* amorphous SiO2 with a surface OH density of 4.1 nm⁻², band of the C-H stretch of CH2 bonded to C and N (the lower in wavenumber of 2 such; one mode per cell) at the reacting site after the step O-H* + O-Hf(NEtMe)3* → (O)2Hf(NEtMe)2* + HNEtMe (earlier: Hf(NEtMe)4 binds at O-H and loses NEtMe as HNEtMe), cell area 1.5 nm²: PBEsol (remark: not checked against measurements; one small patch, and a learned potential made the glass; the product may have lower forms; rough, from few k-points) infrared intensity (per cell, summed over both in-plane directions) 30 km/mol